DFT results

[r²SCAN+rVV10] LuSAt (Pmmn): exfoliation energy = 13.6 meV/Å², exfoliation energy = 48 meV/atom, layer ionisation energy = 6.14 eV, layer electron affinity = 3.47 eV
[r²SCAN+rVV10] Sr3Pt (Cmcm): exfoliation energy = 48.9 meV/Å², exfoliation energy = 261 meV/atom, layer states at Fermi level = 0.73 per eV per atom, layer work function = 2.70 eV, layer thickness between outermost nuclei = 4.61 Å